Calculated properties

compound  space group  case  functional  remark  result
isoferroplatinum (FePt3)  -  Li substitutional on Pt, substitution level 1/24  r²SCAN  not the ground state  substitutional energy -0.54 eV
Cd2Hg3STe4(0 1 0) slab  Cm  4.5 Å thick film  r2SCAN+D4  -  electron affinity 3.63 eV